We ran GGA-PBEsol on SrGa2O4 (Pnma) (remark: without LO-TO splitting) and found that its top optical phonon is 612 cm-1.
We ran r2SCAN meta-GGA on Al6WO12 (aluminum tungsten oxide) (R-3) (at 4 GPa) (remark: without LO-TO splitting) and found that its top optical phonon is 915 cm-1.
When GaAl2BAs4 (Pm) is calculated with GGA-PBEsol (remark: without LO-TO splitting), the top optical phonon is 585 cm-1.
We ran HSE06 hybrid DFT on the V-Fe compound V2Fe (P-3m1) (remark: without LO-TO splitting) and found that its top optical phonon is 327 cm-1.